Calculated properties

- antipolar Pbca HfO2 co-doped with 3.12% La and 3.12% Sc on the cation sublattice and charge-compensated by 1.56% vacancies on the O sublattice, zero external stress, random alloy modelled by one Hf30LaScO63 SQS: r2SCAN+rVV10 effective coordination of O atoms 3.4, mean bond distance of O to its bonded neighbours 2.132 Å
- bare (-111) surface of monoclinic HfO2, surface Hf atom (bonded to 6 O, and to O of the adsorbate; 0.8 Å below the adsorbate-free surface's top heavy atom; one of 2 alike) beside reacted H2O2 (split into HO2 (on Hf) and H (on O)), at a coverage of 0.76/nm²: PBEsol ΔSCF on r2SCAN+rVV10 geometries (remark: its lab check passed, but had no case like this; other products may be lower; less sure for a transition metal in a compound) ΔBE(Hf 4f7/2) vs. the substrate peak -0.05 eV
- OH-terminated amorphous TiO2 (4.1 OH nm⁻²), reaction O-H* + MoCl5 → O-MoCl4* + HCl at a full inhibitor layer of butylphosphonic acid (bound by BuPO3H2 + OH* → PC4H10O3* + H2O; 3.4 per nm²), at a gas pressure of 10 Pa, in a 1.46 nm² simulation cell: transition-state theory on HSE06-D3(BJ)//r2SCAN+rVV10 (remark: not checked against measurements; from a constrained structure, not a true saddle; one patch of a glass that a learned potential made; with estimated vibrations) log10[k(400 °C)/s⁻¹] for the adsorbed precursor state reacting -9.0
- lutetium-doped Ga0.75Sc0.25N, hexagonal BN-like polymorph with planarity enforced, 8.33% cation-site doping, zero external stress, random alloy modelled by one Ga32Sc12Lu4N48 SQS: LDA (remark: the same calculation in HSE06 missed its lab check) calculated band-gap energy (counting any defect levels) 1.61 eV
- CH3CH2OH* → CH3CH2O* + H* on Ru(0001): harmonic transition-state theory on optB88-vdW//rev-vdW-DF2 (remark: the same calculation in rev-vdW-DF2 missed its lab check on barriers) log10(kf/s⁻¹) at 200 °C 6.9, log10(kf/s⁻¹) at 300 °C 7.9, log10(kf/s⁻¹) at 400 °C 8.6, log10 of the reverse reaction rate per site in s⁻¹ at unit coverages and 300 °C 1.4, log10 of the fraction of gas-phase collisions with the surface that lead to reaction at 300 °C -1.1
- RuCl4(ad) + SiI3(ad) → RuCl3(ad) + SiClI3(ad) on RuSi(110) (CsCl prototype, Ru/Si termination): RPBE//rev-vdW-DF2 (remark: the path may rise further; only an estimate, as no saddle converged; further bonds break past the saddle) ΔE‡ from the separately adsorbed reactants 1.38 eV
- clean β-Si3N4(0001) surface, surface Si atom (bonded to 3 N, and to C of the adsorbate; 0.3 Å below the adsorbate-free surface's top heavy atom) beside intact adsorbed acetylacetone (enol), at a coverage of 0.67/nm²: r2SCAN on r2SCAN+rVV10 geometries (remark: the surface is metastable, as it has a lower form; at best metastable, as a reacted form is lower) Bader charge on Si in the ground state 2.97 e, Q_Bader of Si (final state, incl. core-hole charge) 2.65 e
- low-density amorphous InGaZnO4 (5.53 g/cm³), O atom (neighbours Zn at 1.86 Å (which has 3 O), In at 2.03 Å (4 O), In at 2.19 Å (6 O); 2.82 Å from the defect) at an O vacancy (charge +2; the missing O was bonded to 2 In and 1 Ga; nearest metals In at 2.4 Å, In at 2.5 Å, Ga at 2.9 Å, Ga at 3.0 Å and Zn at 3.1 Å): HSE06 ΔSCF on r2SCAN geometries (remark: not checked against measurements; a learned potential made the glass; without the cell's charged background, about 0.2 eV higher per unit of positive charge) O 1s XPS binding energy shift vs. the mean over O atoms in the defect-free film 0.44 eV